iridium(IV) oxide (space group P4_2/mnm, no. 136), Re substituting for Ir (Re_Ir), 1 of 8 replaced by WC => DOS within ~0.4 eV of E_F 0.466 states/eV per atom, spin polarization ratio near the Fermi energy -1.57 %, highest spin magnetic moment among all atomic sites 0.132 μB